Simulation summary

Q: What does PBEsol give for the Al6As2PSb3(010) surface (No. 8) (18.7 Å thin film)?
A: The electron affinity (EA) is 4.43 eV.